Computed values

InNi₄Gd (space group F4̄3m); GGA-PBEsol; lowest zone-center optical phonon frequency (negative if imaginary): 116.5 cm-1
Co4P4SeS3 (space group R3); r²SCAN; lowest zone-center optical phonon frequency (negative if imaginary): 186.2 cm-1; average high-frequency dielectric constant: 17.59; mean long-wavelength refractive index: 4.194
Au₃Ti₂ (space group C2/m); r²SCAN; lowest zone-center optical phonon frequency (negative if imaginary): 84.18 cm-1
AuSr₂P (space group R3̄m); PET-OMAD-S (machine-learned potential); lowest zone-center optical phonon frequency (negative if imaginary): 67.24 cm-1
PbTl₂GeBr₆ (space group R3); GGA-PBEsol; lowest zone-center optical phonon frequency (negative if imaginary): 30.23 cm-1; average high-frequency dielectric constant: 5.945; mean long-wavelength refractive index: 2.438
Al₃Ga₂N₅ (space group R3m); PET-OMAD-S (machine-learned potential); lowest zone-center optical phonon frequency (negative if imaginary): 93.85 cm-1; direction-averaged lattice contribution to the thermal conductivity at room temperature: 118.5 W/(m K); κph(300 K) perpendicular to the c axis: 143.6 W/(m K); directionally averaged lattice thermal conductivity at room temperature without isotope scattering: 126.0 W/(m K)
CdPb₆Te₇ (space group I4/mmm); GGA-PBEsol; lowest zone-center optical phonon frequency (negative if imaginary): -41.90 cm-1
Ga₂ZnMgSr (space group I4̄m2), +0.75% biaxial strain parallel to (110); HSE; lowest zone-center optical phonon frequency (negative if imaginary): 91.40 cm-1
SrO₂ (strontium peroxide) (space group Immm), +1% [100] uniaxial strain; GGA-PBEsol; lowest zone-center optical phonon frequency (negative if imaginary): 178.2 cm-1
TiInNaF₆ (space group P312); r²SCAN; lowest zone-center optical phonon frequency (negative if imaginary): 43.87 cm-1; average high-frequency dielectric constant: 2.648; mean long-wavelength refractive index: 1.627
PtNi4 (space group I4/m), -1.5% uniaxial strain along [110]; SevenNet-0 (machine-learned potential); lowest zone-center optical phonon frequency (negative if imaginary): 129.8 cm-1
ferroelectric lithium niobate (space group R3c), -2% biaxial strain parallel to (0001); GGA-PBEsol; lowest zone-center optical phonon frequency (negative if imaginary): 156.9 cm-1; average high-frequency dielectric constant: 5.475; mean long-wavelength refractive index: 2.340; optical anisotropy Δn (ne − no): -0.012 [expt.: unstrained LiNbO3 (R3c): electronic permittivity 4.5 (single crystal, at 1060 nm, square of refractive index at 1.06 um), refractive index 2.2 (at 1550 nm), size of the birefringence 0.09 (single crystal, at 589 nm)]